Al7P2AsSb4 [R3m], Ge-on-Sb substitution (GeSb) (site 1 of 4), 1 out of 16 by HSE06 (remark: doubtful) -> total spin moment per cell 0.000 μ_B, highest spin moment of any atom 0.000 μ_B
monoclinic KLuW, neutral vacancy on the O sublattice (VO) (site 4 of 4), simulation box of 24 atoms by r2SCAN -> max. displacement of host atoms 0.164 Å